Calculated properties

CsAuF6 [R-3m, #166], -1% biaxial strain in the (0001) plane by SCAN+rVV10 → theoretical smallest direct gap 2.935 eV
LaZnGe [P4/nmm, #129] by DFT-PBEsol (remark: without LO-TO splitting) → highest zone-center phonon frequency 176 cm⁻¹
LiNbO3-type ZnTiO3 [R3c, #161], +1.5% biaxial strain in the (0001) plane by MACE-MPA-0 (machine-learned potential) → energy relative to the unstrained cell 5.092 meV/atom, mean in-plane stress, positive in tension 5.053 GPa
LaYCu2O4 [P-6m2, #187], 2 + 2 superlattice by rev-vdW-DF2 → mean electron effective mass 1.11 electron masses